1. TaPtZn (P-62m): DFT-r2SCAN mean Bader charge (Ta) 1.24 e, mean Bader charge (Pt) -1.36 e, mean Bader charge (Zn) 0.11 e
2. In4MnZnSe8 (P-4, No. 81): r²SCAN+rVV10 largest spin moment within a sphere 4.26 μB
3. Al4MnSr (Pmma, No. 51): DFT-r2SCAN calculated band gap 0.00 eV
4. MnRhTiSe4 (Cm): DFT-HSE06 calculated gap of one spin 0.82 eV
5. GaAuI4 (I-4, No. 82): r²SCAN+rVV10 energy above hull 28 meV/atom, cohesive energy 2.45 eV/atom, density 5.77 g/cm³, formation energy with spin-orbit coupling -0.324 eV/atom
6. NiRh5 (Pmmm): DFT-r2SCAN volume 13.3 Å³ per atom
7. Fe2NiIr5 (I4/mmm): DFT-r2SCAN magnetic moment 0.00 μB per atom
8. K3GaBi2 (Ibam): r²SCAN+rVV10 distance to the next valence band 0.00 eV
9. SrMg2Sn (P4/nmm): DFT-r2SCAN colour CIELAB (L*) 80, colour CIELAB (a*) -4, colour CIELAB (b*) 1, colour CIELAB (C*) 4
10. Ga2MnHf6 (P-62m, No. 189): DFT-r2SCAN sizes of spin moments (with spin-orbit coupling, Mn) 2.48 μB
11. Sc3IrPd2Al3 (P-62m): DFT-r2SCAN wavelength (dip in reflectance) 720 nm, reflectance (dip in reflectance) 51 %
12. Sn2CuMg3Y3 (P-62m, No. 189): DFT-r2SCAN field gradient Vzz (Cu) 0.61 ×10²¹ V/m², field gradient's asymmetry (Cu) 0.00, quadrupole coupling size (Cu) 3.27 MHz, highest NQR line (Cu) 1.63 MHz, field gradient Vzz (Sn) -8.81 ×10²¹ V/m², field gradient's asymmetry (Sn) 0.00
13. Zn2PdNi (P4/mmm, No. 123): DFT-r2SCAN width of hyperbolic range 0.00 eV, mean interband ε2 from 800 to 2500 nm 20
14. Pd4TaMg (C2/m, No. 12): DFT-r2SCAN quadrupole coupling size (Ta) 240 MHz, highest NQR line (Ta) 51.4 MHz
15. TiP2S6 (Fdd2, No. 43): r²SCAN+rVV10 nearest neighbours (P–S) 2.01 Å, nearest neighbours (Ti–S) 2.44 Å
16. Ti2CrNa2Se6 (P-1, No. 2): DFT-HSE06 calculated least direct gap 1.26 eV
17. C5H6MnN8 (Fdd2): r²SCAN+rVV10 distance to the next valence band of its spin 0.07 eV
18. C4H6N2O4S (P-1): r²SCAN+rVV10 nearest neighbours (H–O) 1.02 Å, nearest neighbours (H–N) 1.06 Å, nearest neighbours (C–H) 1.08 Å, nearest neighbours (C–N) 1.33 Å, nearest neighbours (O–S) 1.45 Å
19. arsenic trifluoride (AsF3) (Pna21, No. 33): r²SCAN+rVV10 mean Bader basin volume (As) 14.4 Å³, mean Bader basin volume (F) 15.2 Å³
20. Al2PdNi9 (P4/mmm, No. 123): DFT-r2SCAN magnetic moment 0.35 μB per atom
21. ZnNiCaSr (R3m, No. 160): r²SCAN+rVV10 mean Bader charge (Sr) 1.06 e, mean Bader charge (Ca) 0.87 e, mean Bader charge (Ni) -1.22 e, mean Bader charge (Zn) -0.71 e
22. Al2Te2Se (Imm2, No. 44): r²SCAN+rVV10 mean Bader charge (Al) 2.06 e, mean Bader charge (Te) -1.34 e, mean Bader charge (Se) -1.43 e
23. AlGaLa (Pnma, No. 62): DFT-r2SCAN electrons per atom (filled shells, La 5d) 2.2, band centre from the Fermi level (filled shells, La 5d) -1.97 eV, electrons per atom (filled shells, La 4f) 0.1, band centre from the Fermi level (filled shells, La 4f) -1.49 eV, electrons per atom (filled shells, Ga 4s) 1.1, band centre from the Fermi level (filled shells, Ga 4s) -6.45 eV
24. Ba6O5F (C2/m, No. 12): DFT-r2SCAN states at the Fermi level 0.19 per eV per atom